Cu1 P1 Si1 Zr1 (P4/nmm, #129), isolated Ga solute atom
functional: DFT-r2SCAN
remark: it replaces Si
ΔH_sol at saturation: 0.45 eV
ΔV: 1.7 Å³ per solute atom

Pd3 S1 (001) surface (Cmcm, #63), terminated by half a layer of Pd over Pd₂S
functional: DFT-r2SCAN
surface formation energy: 1.0 J/m²

C3 N6 Sc2 (R3̄c, #167), Liᵢ defect
functional: r2SCAN with HSE06 band edges
remark: further charges may be stable
E_ZPL (hole capture, initial charge 0): 4.06 eV

Cu1 Ga1 Se1 Te1 (110) surface (Cc, #9), terminated by Cu over Te, from the bulk band edges
functional: r2SCAN+rVV10
ionization potential: 4.9 eV

Co4 Ga3 Ge1 (001) surface (P4/mmm, #123), terminated by half a layer of Ge over Co
functional: DFT-r2SCAN
displacement of surface germanium atoms away from the middle of the slab: -0.29 angstrom

Al3 Ba3 In2 (101̄0) surface (P6₃/mmc, #194), terminated by half a layer of Ba over 2 Al
functional: DFT-r2SCAN
mean of the two principal surface stresses (tension positive): 0.1 N/m

Al2 Bi1 Ga1 O6 (110) surface (C2/c, #15), terminated by O over Bi, from the bulk band edges
functional: DFT-HSE06
EA: 2.8 eV

F6 Rb2 Zr1 (0001) surface (P3̄m1, #164), terminated by Rb over 3 F, from the bulk band edges
functional: DFT-HSE06
ionization potential: 9.6 eV